Computed values

compound; symmetry; system; functional; remark; energy relative to the CsCl type structure [meV/atom]
CsBr (cesium bromide); P6₃/mmc; initially wurtzite; PET-OMAD-S (machine-learned potential); -; 35.06
L10 PdCu; -; -; RPA@r2SCAN; -; 4.06
NiAl (nickel monoaluminide); C2/m; -; MS-PBEl; doubtful: it includes the strain energy of another functional's geometry; 96.58
BaZn; R3̄m; -; MACE-MPA-0 (machine-learned potential); -; -12.02